tetragonal Sr-Pd-Ga compound SrPd8Ga4 (I4/mmm, No. 139)
functional: r2SCAN meta-GGA
states at the Fermi level: 0.32 per eV per atom